formula & space group & functional & formation energy per atom [eV/atom] \\
\hline
La$_6$Ag$_2$Al & Immm & r2SCAN & -0.2 \\